DFT results

Task: estimate the r²SCAN+U result for SrCoTi2O6 (R3).
Answer: net moment 0.00 μB/atom

Q: What does DFT-r2SCAN give for Ta2VW6As (P4/nmm)?
A: The energy of formation is -0.15 eV/atom.

Q: What does r²SCAN+rVV10 give for IrTeBr (P63mc)?
A: The net moment is 0.00 μB/atom.

Q: What does r²SCAN+rVV10 give for PdICl (P3m1)?
A: The calculated excess of a free layer's least direct gap over its band gap is 0.21 eV, the depth of a free layer's highest filled level below the vacuum's is 6.15 eV, the step in the vacuum level across a free layer is 0.90 eV, the calculated excess of a free layer's band gap over the crystal's is 0.44 eV and the net moment of a free layer is 0 μB per nm².

Task: estimate the r²SCAN+rVV10 result for Tl4TbTe5 (C2/m).
Answer: density 7.97 g/cm³, energy above competing phases 71 meV/atom and states at Fermi level 0.22 per eV per atom

Q: What does DFT-r2SCAN give for Zn4MnS5 (P3m1)?
A: The net moment is 0.00 μB/atom.

Q: What does DFT-r2SCAN give for TiWC2 (Pnma)?
A: The net moment is 0.00 μB/atom.

Task: estimate the DFT-r2SCAN result for NbCrH7 (C2/c).
Answer: energy of formation -0.01 eV/atom